vdW-DF2 gives NH2 adsorbed on θ-TaN(0001), with a full layer of NH in the places of the next N (coverage 1.12 per nm², intact) (remark: an idealized termination; at best metastable, as a reacted form is lower in r2SCAN+rVV10; a bond of the surface opens) a shortest N–N adsorbate–surface bond of 1.46 Å.